crystal	space group	functional	average surface energy of the equilibrium crystal shape from slabs relaxed with a machine-learned potential rather than DFT [J/m²]	fractional contribution of the dominant facet family to the Wulff surface area, using MLFF-relaxed rather than DFT-relaxed slabs [%]	flatness of the equilibrium crystal shape from slabs relaxed with a machine-learning potential rather than DFT	elongation of the equilibrium crystal shape from slabs relaxed with a machine-learned potential rather than DFT	ECS sphericity from MLFF-relaxed slabs without DFT relaxation
PdScSn	No. 216	a learned potential, on slabs that it relaxed and DFT didn't	1.48	46	1	1	0.98